First-principles data

Task: estimate the PET-OMat-S (machine-learned potential) result for NiSi (Fm-3m, #225).
Answer: structural energy difference relative to the Pnma form 511.2 meV per atom

Task: estimate the rigid-ion Morse (force field) result for anatase-type SnO2 (I41/amd).
Answer: structural energy difference relative to the Pnma form -155.6 meV per atom

Task: estimate the r2SCAN+SOC result for NiGe (P6/mmm, #191) (remark: doubtful: it includes the strain energy of another functional's geometry).
Answer: structural energy difference relative to the Pnma form 95.66 meV per atom